r²SCAN-D4//ωB97X-D3(BJ) gives the gas-phase ion-pair formation e⁻ + AlBr3(NCMe) → AlBr2(NCMe)⁺ + Br⁻ + e⁻ (NCMe: acetonitrile) (remark: not checked against measurements) a thermochemical onset at 0 K of 6.87 eV.

r²SCAN-D4//ωB97X-D3(BJ) predicts that the gas-phase dissociative electron attachment e⁻ + Ru(acac)3 → Ru(acac)2 + acac⁻ (acac: acetylacetonato) (remark: not checked against measurements) has a thermochemical onset at 0 K of 0.67 eV.

PBE0-D3(BJ)//ωB97X-D3(BJ) gives Te(NH$_2$)⁻ formation by electron attachment to gas-phase TeCl(NH$_2$) with loss of a neutral chlorine atom (remark: not checked against measurements) a thermochemical onset at 0 K of 1.28 eV.

B2GP-PLYP-D3(BJ)//ωB97X-D3(BJ) predicts that the negative-ion formation pathway Co(OAc) + e⁻ → OAc⁻ + Co in the gas phase (remark: not checked against measurements; spin-contaminated; an electronic state is unsure) has a thermochemical onset at 0 K of 0.13 eV.

ωB97M-V//ωB97X-D3(BJ) predicts that the gas-phase ion-pair formation e⁻ + SnMe3(OAc) → SnMe3⁺ + OAc⁻ + e⁻ (remark: not checked against measurements) has a thermochemical onset at 0 K of 7.29 eV.

B2GP-PLYP-D3(BJ)//ωB97X-D3(BJ) gives the gas-phase dissociative electron attachment e⁻ + Sn(NH2) → Sn⁻ + NH2 (remark: not checked against measurements) a thermochemical onset at 0 K of 1.91 eV.

PBE0-D3(BJ)//ωB97X-D3(BJ) gives the gas-phase ion-pair formation e⁻ + HfCpF2 → HfCpF⁺ + F⁻ + e⁻ (remark: not checked against measurements) a thermochemical onset at 0 K of 9.86 eV.

PBE0-D3(BJ)//ωB97X-D3(BJ) gives the gas-phase dissociative ionization e⁻ + SiMe → Si⁺ + CH3 + 2 e⁻ (remark: not checked against measurements) a thermochemical onset at 0 K of 11.16 eV.

B2GP-PLYP-D3(BJ)//ωB97X-D3(BJ) gives the gas-phase dissociative ionization e⁻ + SnMe(CF3) → SnMe⁺ + CF3 + 2 e⁻ (remark: not checked against measurements) a thermochemical onset at 0 K of 9.16 eV.

ωB97M-V//ωB97X-D3(BJ) gives the dissociative (e,2e) reaction of gas-phase PO leading to O⁺ and atomic P (remark: not checked against measurements; unsure, as CCSD(T) disagrees) a thermochemical onset at 0 K of 20.02 eV.

r²SCAN-D4//ωB97X-D3(BJ) gives the gas-phase ion-pair formation e⁻ + Pd(allyl)(NH2) → Pd(allyl)⁺ + NH2⁻ + e⁻ (remark: not checked against measurements) a thermochemical onset at 0 K of 8.87 eV.

r²SCAN-D4//ωB97X-D3(BJ) predicts that the gas-phase dissociative ionization e⁻ + ScH(vinyl)2 → Sc(vinyl)2⁺ + H + 2 e⁻ (remark: not checked against measurements) has a thermochemical onset at 0 K of 8.56 eV.